Calculated properties

crystal  space group  case  method  remark  result
elementary step (CH3)3CN* + * → CH3C(CH2)(CH3)N* + H* on Mo(110)  -  -  RPBE//rev-vdW-DF2  -  activation barrier relative to the adsorbed reactant 1.01 eV
gas-phase dissociative electron attachment e⁻ + 1-C6H12 → CH2CHCH2CH2 + C2H5⁻  -  parent molecule: 1-hexene  CCSD(T)//ωB97X-D3(BJ)  not checked against measurements  thermochemical threshold at 0 K 3.97 eV
zinc-blende GaP  F-43m, No. 216  interstitial C (C_i)  DFT-HSE06  -  dNN(C–P) at q = +1 1.75 angstrom; dNN(C–P) at q = 0 1.75 angstrom; dNN(C–P) at q = -1 1.74 angstrom; dNN(C–P) at q = -2 1.79 angstrom
pair of neutral Ag and Sb atoms in vacuum  -  lowest-energy electronic solution found, vs. two non-interacting atoms  scalar-relativistic ωB97M-V  not checked against measurements  interaction energy ΔE_int at 0.8 Å 669.1 eV; interaction energy ΔE_int at 0.9 Å 421.7 eV; interaction energy ΔE_int at 1 Å 273.2 eV; interaction energy ΔE_int at 1.1 Å 178.0 eV; interaction energy ΔE_int at 1.2 Å 114.5 eV; interaction energy ΔE_int at 1.3 Å 73.44 eV
amorphous Ga-Zn oxide (Ga:Zn = 1:1)  -  O atom (bonded to 2 Ga and 2 Zn; 3.66 Å from the defect) at interstitial H (charge +1; as a hydroxyl; nearest metals Ga at 2.2 Å, Zn at 2.4 Å, Zn at 2.5 Å, Zn at 2.6 Å and Ga at 2.7 Å)  LAK on r²SCAN geometries  such values missed their lab check; a learned potential made the glass  C_Q (e²qQ/h) of ¹⁷O 3.09 MHz
an isolated pair of neutral Na and Pd atoms  -  lowest electronic state found, relative to the separate atoms  scalar-relativistic Hartree-Fock  not checked against measurements  interaction energy ΔE_int at 0.2 Å 9337.9 eV; interaction energy ΔE_int at 0.25 Å 5734.9 eV; interaction energy ΔE_int at 0.3 Å 3749.1 eV; interaction energy ΔE_int at 0.35 Å 2593.5 eV; interaction energy ΔE_int at 0.4 Å 1868.9 eV; interaction energy ΔE_int at 0.45 Å 1357.0 eV
gas-phase reaction SiCl3(hfac) → SiCl3 + hfac  -  hfac: hexafluoroacetylacetonato  CCSD(T)//PBE0-D3(BJ)  not checked against measurements  bond dissociation energy at 298 K (as an enthalpy) 417.2 kJ/mol
Cu  Fm-3m, No. 225  cleavage along a (111) plane doped with Ir at Cu sites, iridium sheet concentration 4.52/nm², equivalent to 1 in every 4 primitive planar cells, neutral supercell, split at an interlayer distance of 2.06 Å  PBEsol on rescaled r²SCAN geometries  not checked against measurements  Griffith work of fracture after relaxation (both fracture surfaces together) 3.52 J m-2
bare TiN(100)  -  S atom (bonded to H and C, and to Ti of the surface) of intact adsorbed MeSH, coverage 0.86 per nm²  PBEsol ΔSCF on r²SCAN+rVV10 geometries  its lab check passed, but had no case like this  S 2p3/2 core-level binding energy relative to EF (calibrated against one experimental peak) 164.32 eV
a-InGaZnO4 cooled at a rate of 270 × 10¹² K/s  -  O atom (neighbours Ga at 1.86 Å (which has 4 O), In at 2.12 Å (5 O), In at 2.13 Å (3 O); 2.79 Å from the defect) at an O vacancy holding one H (charge 0; as H on metal; the missing O was bonded to 2 In, 1 Ga and 1 Zn; nearest metals Ga at 1.8 Å, Zn at 1.8 Å, In at 2.3 Å, In at 3.5 Å and In at 3.6 Å)  LAK on r²SCAN geometries  not checked against measurements; a learned potential made the glass; this form is never the stable one in HSE06  ¹⁷O isotropic hyperfine coupling constant -37.5 MHz; principal ¹⁷O hyperfine coupling constant of smallest magnitude -27.8 MHz; principal value of A(¹⁷O) with the second-largest magnitude -28.2 MHz; oxygen-17 principal hyperfine parameter A of largest magnitude -56.4 MHz
ion-pair production in the gas phase (e + BCl2(AsH3) → AsH3⁺ + BCl2⁻ + e)  -  -  PBE0-D3(BJ)//ωB97X-D3(BJ)  not checked against measurements  thermochemical threshold at 0 K 9.09 eV
Mo5Si3  I4/mcm, No. 140  Mo_Si-V_Si pair  RPBE  the same calculation in r2SCAN missed its lab check on diffusion in compounds; a lower path may exist  migration barrier perpendicular to the c axis 3.87 eV; basal-plane diffusion activation energy Q, E_f + Em, stoichiometric composition at 300 °C 6.14 eV; in-plane (basal) migration barrier Em (reference: lowest metastable intermediate on the path) 3.23 eV